formula	case	method	remark	result
La<sub>2</sub>Si<sub>2</sub>O<sub>7</sub> glass	reaction Si-O + H2 → Si-H + H-O of one molecule with one Si-O bond, mean from a sample of 3 typical bonds	PBE0-D3(BJ) on r2SCAN+rVV10 geometries	the same calculation in r2SCAN+rVV10 missed its lab check on reaction energies; a learned potential made the glass; the search is unsure in glasses with a metal; at some sites the attacked bond doesn't fully break	energy change on reaction, starting from the free gas and the gas-free glass (negative when favoured) 1.45 eV
surface reaction SiI<sub>3</sub>OCH(CH<sub>3</sub>)<sub>2</sub>_ads → SiI<sub>2</sub>OCH(CH<sub>3</sub>)<sub>2</sub>_ads + I_ads on Ti<sub>5</sub>Si<sub>3</sub>(0001), Si/Ti termination	-	r2SCAN+rVV10//rev-vdW-DF2	not checked against measurements; run without spin, with rev-vdW-DF2's change with spin added; the program warned about an electronic state; an adsorbate has partly split	reaction energy with each species adsorbed separately -2.58 eV